With HSE06+D3(BJ)//r²SCAN+rVV10, we obtain for monolayer MoTe2 with an adsorbed Ti_6 cluster (lowest-energy structure found, unreacted with the surface) (remark: the same calculation in r2SCAN+rVV10 missed its lab check; rests on an intact structure that is metastable against reacting with the surface; the program warned about an electronic state) an E_frag (4 + 2 atoms, fragments adsorbed) of 2.28 eV. Calculations on a 6-atom Cu cluster on the bare GaAs(110) surface (lowest-energy structure found, unreacted with the surface) with rev-vdW-DF2 (remark: the same calculation in r2SCAN+rVV10 missed its lab check; an atom lies within the surface; includes a change of depth between the clusters; a larger cell may hold a lower, longer shape; rests on an intact structure that is metastable against reacting with the surface) yield an E_frag (4 + 2 atoms, fragments adsorbed) of 0.31 eV and an E_frag (3 + 3 atoms, fragments adsorbed) of 1.00 eV. With DFT (PBEsol), we obtain for the Mn_6 cluster on the clean wurtzite ZnO(10-10) surface (lowest-energy structure found, unreacted with the surface) (remark: the same calculation in r2SCAN+rVV10 missed its lab check; a larger cell may hold a lower, longer shape; rests on an intact structure that is metastable against reacting with the surface) an E_frag (4 + 2 atoms, fragments adsorbed) of 0.15 eV and an E_frag (3 + 3 atoms, fragments adsorbed) of 1.09 eV. With r²SCAN+rVV10, we obtain for Co_6 on clean rutile TiO2(110) (lowest-energy structure found, unreacted with the surface) (remark: this method missed its lab check; includes a change of depth between the clusters; depends on the slab's thickness) an E_frag (4 + 2 atoms, fragments adsorbed) of 0.62 eV and an E_frag (3 + 3 atoms, fragments adsorbed) of 0.67 eV.